Ni3IrSi2 (Pmc21) was studied in r2SCAN, where its total magnetic moment per atom equals 0.00 Bohr magnetons per atom.

SmBi2O4Br (P4/mmm) was studied in HSE06 (remark: 4f levels left out), where its theoretical minimum direct energy gap equals 2.82 eV and its theoretical band gap with SOC equals 2.02 eV.